Crystal & Case & Method & Remark & Reaction energy to the adsorbed products, relative to the separated reactants [eV] \\
\hline
H/O/TiN(111) with a full O layer on the next-layer N sites and an H:O ratio of 1:3, H sitting on O & reaction O-H* + MoO2Cl2 → O-MoOCl2(OH)*, slab cell with a surface area of 0.93 nm² & rev-vdW-DF2//r²SCAN+rVV10 & not checked against measurements & -1.03 \\